Simulation summary

Crystal & Space group & Functional & Remark & Result \\
\hline
BaP$_6$N$_{12}$H$_4$ & Fmm2 & r2SCAN shifted to the HSE06 gap & - & index of refraction for a-polarized light (589 nm) 1.90; b-axis refractive index at 589 nm 1.90; refractive index n$_c$ at 589 nm 1.91 \\
Ta2Rh3Ir3 & Pmmm & DFT-r2SCAN & - & second-order elastic constant C$_{44}$ 236 GPa; second-order elastic constant C$_{55}$ 240 GPa; second-order elastic constant C$_{66}$ 234 GPa \\
TlOsH$_2$Br$_8$ & C2/m & r2SCAN+rVV10 & - & Os-site μ$_{spin}$ magnitude (incl. SOC) 1.47 Bohr magnetons \\
Pt2RhAl & Cmmm & DFT-r2SCAN & - & ρλ along the worst axis 9.88 ×10⁻¹⁶ Ω m² \\
BaF$_5$In & C2/c & DFT-r2SCAN & - & Ba-site V$_{zz}$ 4.70 ×10²¹ V/m²; quadrupole asymmetry parameter for barium 0.67; Ba quadrupolar coupling constant C$_Q$ (absolute value) 26.8 MHz; Ba NQR frequency ν$_{NQR}$ (highest line) 14.4 MHz; In-site V$_{zz}$ 11.6 ×10²¹ V/m²; quadrupole asymmetry parameter for indium 0.85 \\
magnesium zirconium nitride (MgZr$_3$N) & C2/m & DFT-r2SCAN & - & number of electrons in occupied 4d states per Zr atom 3.0; E$_F$-referenced center of mass of the occupied Zr 4d partial DOS -1.82 eV; number of electrons in occupied 2p states per N atom 4.1; E$_F$-referenced center of mass of the occupied N 2p partial DOS -5.05 eV \\
lanthanum ruthenium zinc carbide (LaRu$_2$Zn$_2$C) & P4/mmm & DFT-r2SCAN & - & number of electrons in occupied 3d states per Zn atom 9.9; E$_F$-referenced center of mass of the occupied Zn 3d partial DOS -7.27 eV; number of electrons in occupied 2p states per C atom 3.1; E$_F$-referenced center of mass of the occupied C 2p partial DOS -4.45 eV \\
scandium silver aluminum silicide (Sc$_3$AgAl$_3$Si$_2$) & P$\bar{6}$2m & DFT-r2SCAN & metallic, and in good metals electrons carry most of the heat & bulk-to-shear modulus ratio 1.78; longitudinal sound velocity 6.72 km s⁻¹; transverse elastic wave velocity v$_t$ 3.81 km s⁻¹; Debye-averaged speed of sound 4.24 km s⁻¹; θ$_D$ 486 K; minimum lattice thermal conductivity κ$_{min}$ 1.2 W m⁻¹ K⁻¹ \\
PdPtZn4 & C2/m & DFT-r2SCAN & - & average Bader volume of Pd 17.0 Å³; average Bader volume of Pt 19.7 Å³; average Bader volume of Zn 11.9 Å³ \\
intermetallic LaCuGa$_6$ & P4/mmm & DFT-r2SCAN & - & atomic volume 18.5 Å3/atom \\
copper indium ruthenium oxide (Cu$_2$InRuO$_6$) & P$\bar{1}$ & r2SCAN shifted to the HSE06 gap & - & calculated energy difference ΔE (absorption onset minus band gap) 0.40 eV; E$_{onset}$ (direct absorption, α = 10/μm) 2.49 eV; absorption coefficient at 589 nm from direct transitions 0.00 per μm; theoretical maximum power conversion efficiency of a 0.5 μm thick solar cell from direct absorption 13.6 % \\
C$_5$H$_{13}$NO & P2$_1$/c & r2SCAN+rVV10 & - & effective mass of holes at 17° to the c-axis 5.3 m₀; hole effective mass at 17° from the a* axis 11 m₀; hole mass along the b-axis 47 m₀ \\
intermetallic CaScIn$_2$ & P4/mmm & DFT-r2SCAN & - & formation energy from the elements -0.49 eV atom⁻¹ \\
lead vanadium bromide (Pb$_3$VBr$_8$) & R$\bar{3}$m & DFT-HSE06 & - & calculated band gap 2.88 eV \\
copper palladium bromide (CuPdBr$_4$) & C2/m & r2SCAN+U+rVV10 & - & atomic volume 26.4 Å3/atom \\
CsSrPSe$_4$ & P2$_1$/m & r2SCAN+rVV10 & - & formation energy from the elements -1.22 eV atom⁻¹ \\